Formula  Case  Theory  Remark  Result
Zr2Se (010) on a TiSe2 (0001) substrate  -  r²SCAN+rVV10  -  work of interfacial separation 2.07 J/m2; closest atomic contact across the interface 2.62 Å; ΔΦ (Zr2Se relative to TiSe2) -1.62 eV
In0.0625Ga0.9375As0.6875Sb0.3125/Hg0.5Zn0.5Se on InP(110)  -  HSE06+SOC  -  VBO (In0.0625Ga0.9375As0.6875Sb0.3125 − Hg0.5Zn0.5Se) 0.793 eV; computed Eg(In0.0625Ga0.9375As0.6875Sb0.3125) 0.559 eV; computed Eg(Hg0.5Zn0.5Se) 0.850 eV
Ti5Si3(0001)/Si0.5Ge0.5(111) interface with Se substituted for Ge or Si  1.88×10¹⁴/cm²  DFT (r2SCAN)  another sort of site lies lower; the contact is strongly strained; a lone dopant may differ; an idealized interface; this method failed its lab check  energy change on moving the impurity from the main interface site to the Si site in the second atomic layer of Ti5Si3 0.00 eV; energy of an interstitial in Ti5Si3 away from the interface, relative to the main interface site -1.64 eV; ΔE (substituting for Si in bulk Ti5Si3, relative to the main interface site) 0.71 eV
NbZn3/4H-SiC (000-1)  -  r²SCAN with HSE06 band edges  this method failed its lab check  ΦBn 1.89 eV; ΦBp 1.25 eV
CoAl (100) on a cubic GeTe (100) substrate  -  r²SCAN+rVV10  this method failed a lab check: work of separation  work of interfacial separation 3.57 J/m2
V2B3 (010) on a PbSe (100) substrate  -  r²SCAN+rVV10  -  closest atomic contact across the interface 2.54 Å; dipole-induced potential shift at the interface -0.43 eV
ZrMo2O8 (001)/PbZrO3 (100) heterointerface  -  r²SCAN+rVV10 with HSE06 band edges  -  VBO (ZrMo2O8 − PbZrO3) -3.42 eV; CBO (ZrMo2O8 − PbZrO3) -2.62 eV
PdCoO2 (01-12) on a Zn2SnO4 (100) [spinel (110)] substrate  -  r²SCAN+rVV10  this method failed a lab check: work of separation  work of interfacial separation 1.37 J/m2
tetragonal HfO2 (101)/SrV2O6 (100) heterointerface  -  r²SCAN+rVV10 with HSE06 band edges  -  VBO (HfO2 − SrV2O6) 2.45 eV; CBO (HfO2 − SrV2O6) 4.55 eV
Pa-3 CuS2(110) on P63/mmc WS2(0001)  -  r²SCAN+rVV10  this method failed a lab check: work of separation  work of interfacial separation 0.28 J/m2
CaO (100)/La2SiO5 (100) heterointerface  -  r²SCAN+rVV10 with HSE06 band edges  -  VBO (CaO − La2SiO5) 0.61 eV; CBO (CaO − La2SiO5) -0.32 eV
Sn (101) on a ScS (100) substrate  -  r²SCAN+rVV10  -  work of interfacial separation 0.94 J/m2; closest atomic contact across the interface 2.96 Å; ΔΦ (Sn relative to ScS) 1.35 eV